Relaxed structures from a DFT study of interstitial O near the interface of HfSiO4 on Si(001)

They can include metastable forms and reference structures, such as a clean host or a free molecule. Learned potentials proposed many of the starting structures, and made any amorphous part.

A periodic cell (H4Hf19O89Si123, charge -2), relaxed in HSE06:
235
Lattice="10.8885 0 0 0 10.8885 0 -1.2979 0.0441 32.6726" pbc="T T T"
O 9.338 1.38 0.137
O 1.219 3.946 0.096
O 3.677 6.823 0.194
Si 0.27 5.248 0.41
Si 5.593 10.277 0.39
Si 4.851 5.721 0.452
Si 8.189 2.468 0.587
Si 7.414 8.68 0.611
Si 2.273 2.865 0.74
Si 2.568 7.926 0.686
Si 10.415 0.321 0.793
Si 6.518 1.238 1.726
Si 9.365 4.178 1.712
Si 6.479 6.867 1.778
Si 3.841 9.542 1.832
Si 3.847 4.121 1.91
Si 9.161 9.576 1.917
Si 1.11 6.744 2.031
Si 1.052 1.457 2.122
Si 5.224 2.675 3.134
Si 7.919 5.488 3.07
Si 2.49 0.007 3.236
Si 5.133 8.157 3.249
Si 10.562 8.173 3.215
Si 7.841 0.038 3.29
Si 10.586 2.891 3.325
Si 2.503 5.434 3.363
Si 6.58 4.094 4.481
Si 3.837 1.387 4.575
Si 9.227 1.439 4.6
Si 9.21 6.815 4.562
Si 1.089 9.531 4.558
Si 6.494 9.533 4.617
Si 1.095 4.133 4.705
Si 3.83 6.834 4.67
Si 10.622 0.041 5.905
Si 5.228 5.437 5.92
Si 5.156 0.025 5.966
Si 2.466 2.719 5.972
Si 7.884 2.781 5.952
Si 10.588 5.508 5.976
Si 2.433 8.202 5.97
Si 7.874 8.173 5.95
Si 1.087 1.364 7.322
Si 6.528 1.401 7.3
Si 3.838 4.106 7.289
Si 9.248 4.123 7.333
Si 6.539 6.806 7.332
Si 1.067 6.856 7.324
Si 3.792 9.564 7.337
Si 9.261 9.56 7.268
Si 7.896 0.023 8.631
Si 2.457 5.476 8.629
Si 2.438 0.025 8.708
Si -0.272 2.745 8.672
Si 5.181 2.758 8.664
Si 7.898 5.467 8.712
Si -0.283 8.221 8.665
Si 5.162 8.183 8.677
Si 3.829 1.409 10.023
Si 9.228 1.379 10.014
Si 1.119 4.119 10.007
Si 3.783 6.825 10.032
Si 9.263 6.86 10.037
Si 6.551 9.555 10.019
Si 6.52 4.101 10.061
Si 1.072 9.542 10.058
Si -0.307 0.024 11.372
Si 5.193 0.045 11.367
Si 7.863 2.707 11.408
Si 2.503 2.792 11.379
Si -0.242 5.49 11.353
Si 5.149 5.481 11.396
Si 2.433 8.174 11.42
Si 7.893 8.198 11.411
Si 1.108 1.401 12.631
Si 9.26 4.121 12.653
Si 3.842 9.569 12.706
Si 6.494 1.365 12.83
Si 3.843 4.134 12.82
Si 1.082 6.803 12.804
Si 6.502 6.837 12.756
Si 9.238 9.571 12.782
Si -0.223 2.775 13.941
Si 2.453 0.058 13.987
Si 7.861 5.401 14.03
Si -0.314 8.174 14.126
Si 5.18 8.255 14.13
Si 5.171 2.763 14.232
Si 2.481 5.483 14.199
Si 7.852 10.875 14.191
Si 9.307 1.458 15.29
Si 1.067 4.059 15.433
Si 9.094 6.833 15.398
Si 1.155 9.559 15.352
Si 3.678 1.405 15.487
Si 3.866 6.889 15.539
Si 6.633 4.078 15.583
Si 6.536 9.503 15.668
Si -0.136 0.171 16.557
Si -0.485 5.35 16.585
Si 5.649 5.899 16.69
Si 8.393 2.97 16.838
Si 2.734 8.555 16.803
Si 4.908 10.807 16.793
Si 2.008 2.435 16.888
Si 7.356 7.561 16.883
O 9.379 4.235 17.22
O 0.911 1.242 17.259
O 3.858 9.659 17.442
H 10.007 10.323 17.606
O 0.284 6.277 17.657
O 5.363 0.822 18.083
O 8.287 2.066 18.149
H 5.266 5.534 18.074
O 2.044 8.28 18.248
O 2.332 2.937 18.377
O 7.702 7.557 18.475
Hf 0.588 7.244 19.326
O 3.17 0.648 19.605
Si 4.798 1.006 19.589
O -0.279 0.477 19.896
O 4.178 7.74 19.948
O 9.94 8.613 19.887
Hf 3.213 9.438 19.938
O 9.853 5.912 20.009
Hf 8.874 1.729 20.058
Hf 1.531 2.103 20.081
O 5.1 2.46 20.189
O -0.091 3.278 20.183
O 4.371 5.057 20.186
O 1.985 6.284 20.243
O 7.523 0.396 20.314
O 8.352 3.675 20.444
Hf 8.277 7.31 20.384
O 1.287 9.224 20.363
O 5.222 10.541 20.441
Si 3.559 6.396 20.642
Si 9.739 4.418 20.728
Si -0.193 9.893 20.668
Si 4.283 3.65 20.982
O 2.743 3.226 21.092
O 7.605 8.994 21.268
Si 6.627 10.358 21.438
O 7.091 6.229 21.645
O 1.451 1.006 21.922
O 3.218 9.757 22.009
O 9.291 1.721 22.188
O 3.674 6.624 22.21
O -0.528 10.041 22.203
O 9.984 4.755 22.294
O 9.31 7.371 22.357
O 4.948 3.899 22.46
O 6.873 0.557 22.645
O 5.737 9.222 22.584
Si 2.699 0.277 22.709
O 3.872 1.333 22.905
Si 7.985 1.611 23.193
Si 9.682 6.047 23.228
Hf 7.355 7.995 23.194
Hf 6.576 5.024 23.344
Hf 4.154 8.168 23.34
O 7.257 3.043 23.444
Hf -0.11 0.591 23.614
O 5.746 6.93 23.874
O 8.273 5.883 24.048
O 2.118 7.957 23.976
O 1.939 10.752 24.063
Hf 4.637 2.654 24.175
O 0.069 6.187 24.173
O 8.808 0.872 24.403
O 7.808 9.057 24.691
Si 1.391 6.795 24.853
O 5.649 1.252 25.027
O -0.223 9.975 25.037
O 2.52 5.649 25.1
O 0.419 1.826 25.231
O 5.631 4.398 25.152
O 4.021 9.128 25.2
O 3.103 3.127 25.317
Hf 1.793 9.401 25.704
Hf 8.847 10.183 25.898
Si 2.55 4.406 26.136
O 1.042 7.618 26.192
Si 5.965 1.052 26.578
Si 0.465 1.22 26.711
Si 4.535 9.242 26.736
O 1.072 4.425 26.819
O 7.491 0.635 26.861
O 1.474 10.895 26.927
O 5.111 10.688 27.091
O -1.016 0.781 27.159
Hf 5.661 4.405 27.194
O 5.596 8.104 27.168
O 5.706 2.486 27.265
O 3.57 4.621 27.415
O 8.862 8.873 27.389
O 3.135 9.115 27.526
O 7.527 4.896 27.68
O 1.027 2.127 28.046
Hf 0.52 4.163 28.634
Hf 8.483 1.119 28.726
O 9.486 3.34 28.654
O 3.472 0.907 28.834
O 5.032 6.161 28.773
Si 5.662 7.659 28.752
Si 8.578 4.709 28.887
Si 8.336 8.839 28.902
O -0.989 5.71 28.992
Si 2.154 1.685 29.233
O 7.235 7.657 29.175
O 7.708 10.25 29.292
O 5.202 3.789 29.553
O 1.564 5.736 29.606
O 4.749 8.63 29.639
Hf 3.189 9.89 29.593
O 2.238 3.274 29.714
Hf 3.59 4.987 29.693
O 7.155 2.096 29.765
O 1.457 8.834 29.79
O -0.951 0.697 29.889
O 9.676 8.575 29.866
O 7.689 4.587 30.249
O 1.579 0.594 30.299
Hf 0.135 7.087 30.309
Si 6.543 3.411 30.388
Hf 0.051 10.187 30.697
O 3.763 10.356 31.546
O 3.895 5.282 31.611
O -0.948 6.091 31.683
H 6.598 8.313 31.939
O 6.197 3.205 31.957
O 0.496 8.33 31.98
H 1.627 2.166 32.31
O -0.77 10.574 32.433

A periodic cell (H4Hf19O89Si123, charge -1, net moment 1 μB), relaxed in HSE06:
235
Lattice="10.8885 0 0 0 10.8885 0 -1.2979 0.0441 32.6726" pbc="T T T"
O 9.335 1.382 0.133
O 1.216 3.948 0.092
O 3.68 6.826 0.202
Si 0.269 5.252 0.401
Si 4.853 5.722 0.447
Si 5.592 10.278 0.384
Si 8.186 2.47 0.579
Si 7.414 8.68 0.601
Si 2.27 2.865 0.731
Si 2.568 7.929 0.68
Si 10.412 0.323 0.787
Si 6.517 1.239 1.719
Si 9.365 4.18 1.703
Si 6.479 6.869 1.77
Si 3.84 9.544 1.827
Si 3.845 4.12 1.901
Si 9.158 9.577 1.908
Si 1.109 6.745 2.024
Si 1.049 1.46 2.116
Si 5.222 2.674 3.126
Si 7.918 5.489 3.061
Si 2.488 0.008 3.229
Si 5.133 8.158 3.242
Si 10.559 8.174 3.205
Si 7.839 0.039 3.283
Si 10.582 2.894 3.318
Si 2.501 5.433 3.354
Si 6.578 4.093 4.468
Si 1.086 9.531 4.546
Si 3.836 1.387 4.565
Si 9.225 1.438 4.589
Si 9.208 6.814 4.551
Si 6.493 9.533 4.606
Si 1.094 4.133 4.695
Si 3.829 6.833 4.659
Si 10.619 0.04 5.897
Si 7.88 2.781 5.945
Si 5.227 5.436 5.912
Si 7.873 8.172 5.942
Si 5.154 0.025 5.959
Si 2.465 2.718 5.964
Si 10.585 5.508 5.969
Si 2.431 8.201 5.961
Si 1.086 1.362 7.309
Si 6.526 1.399 7.288
Si 3.838 4.104 7.278
Si 9.246 4.122 7.32
Si 6.538 6.804 7.319
Si 1.066 6.855 7.312
Si 3.79 9.562 7.323
Si 9.258 9.558 7.257
Si 7.893 0.02 8.625
Si 2.456 5.475 8.623
Si 2.435 0.022 8.7
Si -0.274 2.743 8.665
Si 5.178 2.756 8.658
Si 7.896 5.465 8.706
Si -0.285 8.219 8.659
Si 5.16 8.182 8.669
Si 3.826 1.405 10.012
Si 9.226 1.376 10.002
Si 1.117 4.116 9.993
Si 6.519 4.098 10.049
Si 3.783 6.824 10.02
Si 9.26 6.857 10.025
Si 1.073 9.538 10.045
Si 6.546 9.552 10.007
Si -0.242 5.486 11.348
Si -0.31 0.019 11.368
Si 5.188 0.041 11.366
Si 7.862 2.703 11.403
Si 2.498 2.79 11.377
Si 5.148 5.478 11.393
Si 2.433 8.173 11.417
Si 7.889 8.194 11.405
Si 1.105 1.394 12.619
Si 9.258 4.119 12.641
Si 6.497 6.837 12.747
Si 3.841 9.563 12.701
Si 6.491 1.362 12.819
Si 3.842 4.13 12.809
Si 1.083 6.798 12.792
Si 9.234 9.564 12.769
Si -0.229 2.77 13.947
Si 2.448 0.056 13.995
Si 7.862 5.396 14.034
Si -0.315 8.167 14.12
Si 5.176 8.249 14.136
Si 5.172 2.762 14.229
Si 2.482 5.482 14.197
Si 7.847 10.867 14.184
Si 9.299 1.444 15.279
Si 1.148 9.548 15.343
Si 1.072 4.054 15.418
Si 9.092 6.834 15.389
Si 3.68 1.409 15.476
Si 3.863 6.883 15.541
Si 6.631 4.074 15.579
Si 6.539 9.498 15.659
Si -0.149 0.156 16.555
Si -0.482 5.346 16.595
Si 5.644 5.888 16.699
Si 8.395 2.954 16.846
Si 2.725 8.552 16.81
Si 4.908 10.807 16.797
Si 2.001 2.428 16.899
Si 7.356 7.552 16.896
O 0.907 1.232 17.22
O 9.383 4.223 17.201
O 3.856 9.658 17.406
H 10.002 10.316 17.613
O 0.284 6.277 17.652
O 5.362 0.812 18.087
O 8.296 2.049 18.148
H 5.259 5.515 18.08
O 2.029 8.285 18.243
O 2.319 2.923 18.382
O 7.708 7.553 18.477
Hf 0.591 7.243 19.338
O 3.172 0.642 19.606
Si 4.8 1.002 19.598
O -0.27 0.471 19.902
O 4.177 7.74 19.925
O 9.943 8.612 19.889
O 9.86 5.908 20.008
Hf 3.221 9.442 19.997
Hf 8.879 1.717 20.077
Hf 1.536 2.102 20.118
O 5.102 2.46 20.187
O -0.082 3.276 20.194
O 4.383 5.058 20.186
O 1.994 6.279 20.235
O 7.52 0.392 20.318
O 8.36 3.669 20.431
Hf 8.28 7.305 20.404
O 1.29 9.209 20.382
O 5.221 10.54 20.452
Si 3.569 6.398 20.636
Si 9.742 4.415 20.731
Si -0.191 9.887 20.679
Si 4.297 3.653 20.991
O 2.755 3.233 21.101
O 7.61 8.992 21.277
Si 6.629 10.354 21.453
O 7.098 6.223 21.648
O 1.459 1.003 21.936
O 3.222 9.761 22.036
O 9.29 1.715 22.188
O 3.681 6.64 22.2
O -0.526 10.041 22.212
O 9.976 4.752 22.297
O 9.318 7.369 22.354
O 4.959 3.899 22.467
O 5.739 9.217 22.591
Si 2.705 0.283 22.737
O 6.875 0.558 22.653
O 3.877 1.339 22.911
Si 7.989 1.609 23.202
Si 9.689 6.047 23.232
Hf 7.363 7.993 23.208
O 7.278 3.049 23.448
Hf 6.588 5.015 23.361
Hf 4.166 8.159 23.364
Hf -0.109 0.583 23.638
O 5.754 6.926 23.885
O 2.129 7.958 23.987
O 8.28 5.897 24.054
O 1.942 10.756 24.085
Hf 4.631 2.662 24.192
O 0.081 6.186 24.168
O 8.812 0.871 24.41
O 7.808 9.065 24.694
Si 1.397 6.794 24.86
O 5.65 1.259 25.032
O -0.224 9.971 25.049
O 2.527 5.649 25.104
O 0.418 1.822 25.244
O 5.632 4.397 25.154
O 4.029 9.135 25.209
O 3.095 3.125 25.328
Hf 1.798 9.398 25.722
Hf 8.846 10.182 25.915
Si 2.545 4.408 26.143
O 1.043 7.613 26.199
Si 5.966 1.059 26.584
Si 0.464 1.217 26.725
Si 4.543 9.25 26.745
O 1.066 4.431 26.821
O 7.492 0.641 26.866
O 1.47 10.89 26.944
O 5.111 10.698 27.1
O -1.017 0.776 27.173
Hf 5.66 4.413 27.206
O 5.604 8.114 27.178
O 5.709 2.494 27.269
O 3.566 4.622 27.422
O 8.852 8.866 27.396
O 3.138 9.116 27.529
O 7.524 4.906 27.686
O 1.025 2.131 28.052
Hf 0.516 4.167 28.636
Hf 8.48 1.127 28.736
O 9.482 3.346 28.657
O 3.471 0.913 28.837
O 5.026 6.169 28.774
Si 5.659 7.665 28.762
Si 8.577 4.716 28.892
Si 8.329 8.842 28.91
O -0.99 5.717 28.994
Si 2.153 1.691 29.238
O 7.23 7.661 29.193
O 7.707 10.256 29.296
O 5.202 3.799 29.549
O 1.562 5.741 29.605
O 4.743 8.635 29.647
Hf 3.184 9.896 29.589
O 2.234 3.279 29.72
Hf 3.584 4.993 29.689
O 7.149 2.101 29.772
O 1.449 8.839 29.784
O -0.956 0.713 29.907
O 9.673 8.584 29.87
O 1.578 0.597 30.301
O 7.688 4.593 30.255
Hf 0.135 7.095 30.299
Si 6.54 3.419 30.387
Hf 0.047 10.194 30.695
O 3.758 10.362 31.547
O 3.896 5.284 31.61
O -0.949 6.1 31.68
H 6.599 8.311 31.931
O 6.19 3.213 31.958
O 0.5 8.334 31.978
H 1.624 2.162 32.303
O -0.764 10.571 32.442

A periodic cell (H8Hf38O177Si246), relaxed in HSE06:
469
Lattice="10.8885 10.8885 0 -10.8885 10.8885 0 -1.2979 0.0441 32.6726" pbc="T T T"
O 1.197 3.931 0.102
O 3.602 6.811 0.092
O 1.193 14.828 0.099
O 3.598 17.713 0.096
O -1.637 12.32 0.17
O 9.252 12.317 0.164
Si 4.828 16.667 0.443
Si 0.255 5.225 0.479
Si 4.831 5.767 0.453
Si -5.261 10.248 0.464
Si 5.636 10.251 0.461
Si 0.249 16.12 0.477
Si -3.46 8.661 0.647
Si 7.431 8.659 0.647
Si -2.776 13.395 0.645
Si 8.113 13.394 0.634
Si 2.564 7.923 0.741
Si -0.533 11.238 0.71
Si 10.354 11.237 0.71
Si 2.552 18.82 0.735
Si 2.278 2.881 0.769
Si 2.275 13.779 0.766
Si -1.561 4.186 1.74
Si -1.559 15.075 1.746
Si -4.439 6.879 1.804
Si 6.452 6.875 1.805
Si -4.398 12.131 1.772
Si 6.492 12.135 1.77
Si 3.847 4.148 1.915
Si -7.041 9.528 1.869
Si 3.855 9.528 1.866
Si -1.699 9.577 1.898
Si 9.189 9.577 1.9
Si 3.847 15.045 1.908
Si 1.042 1.413 2.065
Si 1.112 6.729 2.074
Si 1.043 12.305 2.063
Si 1.109 17.621 2.072
Si -3 5.494 3.098
Si -2.999 16.381 3.102
Si -0.328 8.178 3.231
Si -8.417 10.883 3.244
Si 2.473 10.884 3.239
Si -5.691 13.572 3.161
Si 5.196 13.577 3.155
Si -0.329 19.067 3.234
Si -0.311 2.852 3.3
Si -5.761 8.152 3.294
Si 5.13 8.151 3.294
Si -3.031 10.921 3.291
Si 7.857 10.923 3.29
Si -0.308 13.741 3.303
Si 2.512 5.429 3.396
Si 2.512 16.32 3.393
Si -4.323 14.975 4.503
Si 6.565 14.976 4.5
Si -1.695 6.821 4.569
Si -4.386 9.536 4.626
Si 1.084 9.527 4.574
Si 6.504 9.537 4.626
Si -7.078 12.275 4.583
Si -1.664 12.32 4.61
Si 3.811 12.276 4.578
Si 9.224 12.32 4.61
Si -1.695 17.71 4.572
Si 1.082 20.415 4.578
Si 1.083 4.105 4.691
Si 3.825 6.829 4.706
Si 1.085 14.996 4.691
Si 3.824 17.718 4.707
Si -0.273 10.923 5.92
Si 10.615 10.923 5.922
Si -5.667 16.316 5.947
Si 5.221 16.316 5.946
Si 2.447 2.712 5.986
Si -0.312 5.494 5.964
Si -3.022 8.171 5.969
Si 2.423 8.2 5.991
Si 7.867 8.172 5.97
Si -5.741 10.915 5.965
Si 5.147 10.916 5.963
Si 2.448 13.6 5.984
Si -3.011 13.662 5.962
Si 7.876 13.663 5.961
Si -0.311 16.382 5.964
Si 2.423 19.088 5.994
Si -1.648 4.12 7.333
Si -4.356 6.801 7.344
Si 1.053 6.84 7.322
Si -7.1 9.564 7.343
Si -1.635 9.555 7.28
Si 3.789 9.565 7.341
Si 9.253 9.555 7.281
Si -9.812 12.246 7.335
Si 1.077 12.247 7.333
Si -4.371 12.284 7.302
Si 6.517 12.284 7.301
Si -7.064 14.984 7.3
Si -1.648 15.008 7.333
Si 3.825 14.983 7.299
Si -4.356 17.69 7.345
Si 1.053 17.728 7.323
Si 2.443 5.468 8.636
Si -3.004 10.906 8.637
Si 7.883 10.906 8.637
Si 2.443 16.355 8.636
Si -0.285 2.742 8.68
Si -2.996 5.46 8.719
Si -5.735 8.179 8.685
Si -0.292 8.207 8.668
Si 5.153 8.18 8.684
Si -8.457 10.908 8.717
Si 2.431 10.908 8.715
Si -5.717 13.638 8.67
Si -0.284 13.63 8.68
Si 5.171 13.637 8.67
Si -2.996 16.349 8.719
Si -0.293 19.095 8.669
Si -1.673 1.373 10.017
Si 1.105 4.113 10.011
Si -7.117 6.818 10.033
Si 3.771 6.819 10.033
Si -1.635 6.854 10.04
Si -4.347 9.549 10.022
Si 6.54 9.549 10.023
Si -7.066 12.29 10.028
Si -1.673 12.262 10.017
Si 3.821 12.289 10.028
Si 1.105 15.001 10.011
Si -1.636 17.742 10.041
Si -4.378 4.094 10.06
Si -9.825 9.53 10.054
Si 1.064 9.53 10.054
Si -4.378 14.983 10.06
Si -3.039 2.701 11.41
Si -5.749 5.473 11.397
Si -0.253 5.487 11.358
Si -8.467 8.167 11.421
Si -3.003 8.192 11.413
Si 2.422 8.168 11.422
Si -11.209 10.898 11.369
Si -5.705 10.924 11.372
Si -0.319 10.898 11.369
Si 5.182 10.924 11.373
Si -3.039 13.59 11.41
Si -8.398 13.671 11.378
Si 2.49 13.67 11.379
Si -5.749 16.362 11.398
Si -0.254 16.374 11.358
Si -3.005 19.08 11.414
Si -1.642 4.118 12.645
Si -9.789 12.27 12.619
Si 1.098 12.271 12.622
Si -1.644 15.007 12.648
Si -4.396 6.833 12.75
Si -7.057 9.557 12.703
Si 3.83 9.559 12.706
Si 1.07 6.803 12.807
Si -1.66 9.561 12.787
Si -4.403 12.243 12.831
Si 6.485 12.243 12.83
Si -7.059 15.012 12.814
Si 3.829 15.011 12.813
Si -4.397 17.722 12.752
Si 1.068 17.691 12.806
Si -1.661 20.449 12.787
Si -0.235 2.759 13.914
Si -0.239 13.647 13.917
Si -3.034 5.404 14.023
Si -8.446 10.932 13.986
Si 2.443 10.934 13.99
Si -3.037 16.293 14.027
Si -5.721 8.246 14.125
Si -0.321 8.174 14.142
Si 5.166 8.247 14.129
Si -0.323 19.061 14.143
Si 2.469 5.477 14.19
Si -3.047 10.862 14.197
Si 7.841 10.862 14.197
Si -5.737 13.635 14.225
Si 5.152 13.635 14.225
Si 2.468 16.364 14.188
Si -1.584 1.449 15.27
Si -1.587 12.337 15.277
Si 1.055 4.041 15.397
Si -1.8 6.827 15.408
Si -9.739 9.56 15.37
Si 1.149 9.562 15.372
Si 1.051 14.93 15.397
Si -1.804 17.717 15.412
Si -7.032 6.874 15.526
Si 3.856 6.876 15.531
Si -7.222 12.274 15.485
Si 3.667 12.277 15.489
Si -4.28 4.074 15.55
Si -4.283 14.963 15.554
Si -4.371 9.49 15.669
Si 6.517 9.491 15.673
Si -0.5 5.306 16.561
Si -11.023 11.079 16.563
Si -0.135 11.079 16.569
Si -0.504 16.194 16.562
Si -5.263 5.875 16.683
Si -5.264 16.765 16.689
Si -2.529 2.969 16.78
Si -8.155 8.529 16.801
Si 2.733 8.533 16.806
Si -6 10.791 16.809
Si 4.889 10.794 16.813
Si -2.534 13.857 16.788
Si -3.562 7.542 16.867
Si -8.886 13.328 16.862
Si 2 13.332 16.863
Si -3.564 18.433 16.875
O -1.524 4.202 17.216
O -1.526 15.09 17.218
O -9.992 12.152 17.314
O 0.898 12.152 17.319
O -7.052 9.645 17.502
O 3.834 9.651 17.509
H -0.899 10.333 17.597
H -0.903 21.224 17.591
O 0.305 6.186 17.658
O 0.297 17.072 17.662
O -2.685 2.062 18.094
H -5.644 5.512 18.07
O -5.547 11.703 18.098
O 5.345 11.702 18.104
O -2.691 12.96 18.108
H -5.647 16.401 18.075
O -8.817 8.202 18.258
O 2.07 8.212 18.266
O -8.538 13.854 18.348
O 2.341 13.866 18.349
O -3.252 7.531 18.477
O -3.258 18.427 18.487
Hf 0.575 7.177 19.291
Hf 0.579 18.059 19.294
O -7.745 11.533 19.61
O 3.147 11.548 19.618
Si -6.117 11.894 19.595
Si 4.779 11.896 19.601
O -0.982 8.565 19.768
O -11.216 11.34 19.826
O -0.35 11.351 19.831
O -0.983 19.45 19.769
Hf -7.696 9.415 19.877
Hf 3.182 9.433 19.878
Hf -2.058 1.732 19.95
O -1.078 5.886 19.999
Hf -2.079 12.625 19.968
Hf -9.368 12.993 19.982
Hf 1.513 13.01 19.983
O -1.084 16.782 20.015
O -0.123 3.258 20.143
O -6.742 7.73 20.058
O 4.133 7.75 20.083
O -5.819 13.345 20.212
O 5.085 13.344 20.218
O -0.131 14.153 20.16
O 4.34 15.942 20.246
O -6.577 15.953 20.247
O 1.93 6.274 20.318
Hf -2.652 7.284 20.347
O -9.626 9.218 20.305
O 1.256 9.243 20.313
O -3.402 11.279 20.291
O 7.494 11.293 20.302
O 1.945 17.141 20.296
O -2.562 3.646 20.449
Hf -2.657 18.187 20.358
Si -0.246 9.855 20.497
O -5.703 10.535 20.453
O 5.193 10.549 20.471
O -2.575 14.545 20.463
Si -0.233 20.733 20.493
Si -1.171 4.392 20.715
Si 3.498 6.388 20.73
Si -1.183 15.288 20.729
Si 3.511 17.264 20.713
Si -6.656 14.523 21.004
Si 4.246 14.517 21.003
O -8.193 14.068 21.081
O 2.704 14.079 21.079
O -3.31 8.977 21.246
O 7.584 8.996 21.267
Si -4.283 10.348 21.414
Si 6.615 10.374 21.436
O -3.836 6.226 21.656
O -3.866 17.14 21.656
O -9.483 11.842 21.878
O 1.366 11.862 21.876
O -7.73 9.743 22.035
O 3.153 9.791 22.046
O -1.555 1.656 22.098
O -0.631 9.922 22.058
O -1.607 12.562 22.132
O -0.609 20.794 22.055
O -0.921 4.741 22.286
O -7.281 6.588 22.291
O 3.601 6.609 22.308
O -1.605 7.364 22.33
O -0.931 15.628 22.302
O -1.621 18.249 22.353
O -5.997 14.784 22.483
O 4.906 14.771 22.495
O -5.166 9.225 22.589
O 5.725 9.254 22.605
O -3.991 11.418 22.638
Si -8.207 11.175 22.699
Si 2.645 11.214 22.702
O 6.92 11.453 22.657
O -6.996 12.187 22.889
O 3.812 12.268 22.912
Si 8.027 12.553 23.118
Si -1.233 6.044 23.204
Hf -3.555 7.997 23.176
Si -2.919 12.525 23.15
Si -1.253 16.924 23.227
Hf -3.558 18.9 23.188
Hf -4.328 5.031 23.324
Hf -6.77 8.184 23.328
Hf 4.108 8.225 23.32
Hf -11.06 11.284 23.301
Hf -0.211 11.302 23.31
Hf -4.4 15.957 23.316
O -3.542 3.104 23.366
O -3.685 13.934 23.384
O -5.157 6.952 23.885
O 5.715 6.971 23.892
O -2.634 5.897 24.043
O -8.817 7.987 24.027
O 2.05 8.06 24.001
O -2.671 16.761 24.038
O -9.038 10.888 24.073
O 1.833 10.944 24.09
O 0.043 6.208 24.16
Hf -6.114 13.427 24.168
Hf 4.552 13.583 24.203
O 0.01 17.091 24.197
O 8.916 11.881 24.342
O -2.012 11.858 24.365
O -3.014 9.09 24.66
O 7.855 9.126 24.661
Si 1.3 6.904 24.864
O -0.232 10.056 24.949
Si 1.318 17.716 24.889
O -0.23 20.928 24.949
O -4.949 12.11 25.009
O 5.638 12.198 25.022
O -8.03 14.247 25.056
O -5.263 4.377 25.164
O -6.931 9.193 25.179
O 3.957 9.221 25.176
O -5.266 15.242 25.176
O 2.409 16.557 25.224
O 2.433 5.799 25.251
O 2.997 14.02 25.332
Hf -9.15 9.447 25.721
Hf 1.735 9.493 25.715
O -7.43 13.074 25.681
Hf -2.026 10.271 25.815
Hf 8.864 10.32 25.792
Si 2.506 4.526 26.216
O 0.909 7.757 26.174
Si 2.516 15.287 26.219
O 0.95 18.586 26.199
Si -4.897 11.941 26.588
Si 5.903 11.987 26.577
Si -6.377 9.298 26.703
Si 4.509 9.274 26.704
O 1.079 4.322 26.945
O 7.441 11.571 26.901
O -1.063 1.174 26.959
O -5.898 10.789 27.044
O -3.431 11.386 27.006
O -1.086 12.071 26.983
O 1.07 15.164 26.956
O 5.611 8.149 27.072
O -5.229 8.225 27.092
O 5.069 10.726 27.091
Hf -5.175 4.425 27.215
O -9.712 10.612 27.23
O 1.204 10.693 27.196
Hf -5.14 15.275 27.203
O -5.029 13.354 27.322
O 5.634 13.385 27.305
O -1.867 9.123 27.426
O -7.269 15.448 27.394
O 3.591 15.504 27.445
O -1.919 20.072 27.413
O -7.733 9.115 27.545
O 3.139 9.134 27.532
O -3.257 4.721 27.744
O -3.245 15.659 27.736
Si -10.69 11.66 27.828
Si 0.194 11.687 27.833
O -9.759 12.901 28.391
O 1.112 12.918 28.431
O -5.711 6.161 28.628
Si 5.776 7.639 28.626
Si -5.093 7.668 28.632
Hf -2.482 11.961 28.718
Hf 8.397 11.985 28.669
O -5.719 17.016 28.652
Hf 0.602 4.091 28.791
Hf 0.593 14.992 28.799
O -1.314 3.21 28.88
Si -2.394 8.865 28.919
O -1.326 14.114 28.89
Si -2.43 19.784 28.907
Si -2.235 4.598 28.989
O -3.51 7.677 29.009
Si -2.243 15.503 28.989
O -3.528 18.58 28.994
O -0.909 5.599 29.079
O -7.348 11.724 29.092
O 3.525 11.741 29.078
O -0.922 16.508 29.082
O -11.492 11.203 29.194
O -0.58 11.184 29.198
O -3.006 10.236 29.507
O 7.831 10.272 29.466
O 5.266 14.721 29.55
O 1.635 5.703 29.646
O -5.99 8.565 29.61
O 4.883 8.55 29.592
Si -8.584 12.574 29.574
Si 2.301 12.589 29.597
O -5.626 14.67 29.55
Hf 3.697 5.021 29.725
Hf -7.55 9.773 29.691
Hf 3.348 9.787 29.687
Hf 3.68 15.94 29.707
O 1.616 16.609 29.658
O -1.071 8.483 29.846
O 7.178 12.974 29.779
O -1.104 19.398 29.832
O -9.291 8.779 29.941
O 1.619 8.785 29.946
O -3.689 12.941 29.853
O -8.482 14.186 29.885
O 2.412 14.203 29.901
O -3.151 4.552 30.334
O -3.172 15.441 30.325
Si -4.329 3.407 30.431
Hf 0.195 7.009 30.425
Si -4.328 14.277 30.446
Hf 0.168 17.909 30.413
O -9.326 11.556 30.603
O 1.576 11.559 30.626
Hf -10.712 10.102 30.748
Hf 0.193 10.098 30.761
O 3.975 5.371 31.606
O -7.052 10.256 31.592
O 3.859 10.266 31.583
O 3.971 16.283 31.597
O -0.925 6.092 31.748
O -0.943 16.99 31.747
H -4.331 8.304 31.952
H 6.559 8.301 31.952
O -4.763 14.095 31.983
O 6.13 14.079 31.964
O 0.422 8.422 32.076
O -11.926 10.79 32.074
O -1.032 10.789 32.076
O 0.405 19.317 32.071
H -9.217 13.114 32.34
H 1.668 13.122 32.339
